First-principles data

| formula | symmetry | system | method | remark | M$_{tot}$ per cell [Bohr magnetons] | largest single-site spin moment (m$_{max}$) [Bohr magnetons] |
|---|---|---|---|---|---|---|
| ScCl$_{3}$ | R-3 | Zr on the Sc site, doped with 25% zirconium | r2SCAN+D3(BJ) | - | 1 | 0.497 |
| Mg2NCl | R-3m | neutral Mg vacancy, 28-atom cell | PBE+D3(BJ) | - | 2 | 0.450 |
| NaMnO$_{2}$ | P2/c | Zn on the Mn site, 1 in every 8 substituted | vdW-DF-cx | - | 3 | 3.519 |
| spinel FeCr$_{2}$O$_{4}$ | - | neutral Fe-site vacancy, 28-atom simulation cell | r2SCAN | - | 10 | 3.874 |
| MgSiO$_{3}$ | C2/m | neutral Mg-site vacancy, 30-atom simulation cell | BLYP | doubtful: the moment doesn't fit the electron count, so bands are partly filled on this k-mesh | 1.79 | 0.520 |
| Sr$_{3}$P$_{4}$ | Cc | Se on the P site (8-fold site), 1 in every 16 substituted | r2SCAN+rVV10 | doubtful: the moment doesn't fit the electron count, so bands are partly filled on this k-mesh | 0.566 | 0.113 |
| ZnIn$_{2}$S$_{4}$ | - | Bi on the Zn site in a sheet, in-plane ε$_{xx}$ = ε$_{yy}$ = +1.2%, 1/4 substitution | r2SCAN+rVV10 | doubtful | 0.111 | 0.008 |
| In$_{3}$PAsSb | P3m1 | neutral As-site vacancy, 24-atom simulation cell | PBEsol | doubtful: the moment doesn't fit the electron count, so bands are partly filled on this k-mesh | 0.539 | 0.059 |
| Ba$_{3}$BAsO$_{3}$ | P6$_{3}$/mmc | neutral B self-interstitial, 32-atom simulation cell | PBE | doubtful | 0.120 | 0.016 |
| GeSn$_{2}$N$_{4}$ | Pm | Al on the Sn site (site 1 of 4), doped with 25% aluminum | PBE+D3(BJ) | doubtful: the moment doesn't fit the electron count, so bands are partly filled on this k-mesh | 0.662 | 0.205 |
| ordered MnSe$_{0.5}$Te$_{0.5}$ | Cm | neutral Te-site vacancy, 32-atom simulation cell | r2SCAN+rVV10 | - | 0.000 | 4.341 |
| In$_{3}$As$_{2}$Sb | P1 | neutral In-site vacancy (site 5 of 6), 24-atom simulation cell | r2SCAN | doubtful | 0.330 | 0.077 |
| InGaAlP$_{3}$ | P3m1 | neutral P-site vacancy (next to 3 Al and 1 Ga), 24-atom simulation cell | PBE | doubtful: the moment doesn't fit the electron count, so bands are partly filled on this k-mesh | 0.778 | 0.045 |
| ordered MgTe$_{0.25}$Se$_{0.75}$ | P-43m | Bi on the Se site, 1 in every 12 substituted | revPBE | - | 1 | 0.225 |
| Mg4GeSiO8 | P3m1 | neutral Mg vacancy (site 2 of 2), 28-atom cell | PBE | - | 2 | 0.212 |
| dolomite-type BaB$_{2}$TiO$_{6}$ | R-3 | Sb on the Ti site, 1 in every 4 substituted | PBEsol | - | 0.994 | 0.161 |